bare RuAl(110) surface, surface Ru atom (bonded to 6 Al and 4 Ru, and to C and Al of the adsorbate; 0.1 Å above the adsorbate-free surface's top heavy atom) beside reacted AlMe2(OiPr) (split into C4H10AlO (on Al and Ru) and CH3 (on Ru)), θ = 1.00 nm⁻² by RPBE ΔSCF on r2SCAN+rVV10 geometries (remark: its lab check passed, but had no case like this; its calibration, in a metal, may not carry over; other products may be lower) -> core-level Ru 3d5/2 binding energy (from the Fermi level, calibrated to one measured line) 278.91 eV
Ru(0001) (clean surface), surface Ru atom (bonded to H and 9 Ru; level with the adsorbate-free surface's top heavy atom) beside intact adsorbed NEt3, θ = 0.99 nm⁻² by RPBE ΔSCF on r2SCAN+rVV10 geometries (remark: its lab check passed, but had no case like this) -> core-level Ru 3d5/2 binding energy (from the Fermi level, calibrated to one measured line) 279.66 eV, core-level Ru 3d5/2 binding-energy shift (relative to the substrate's own line) -0.34 eV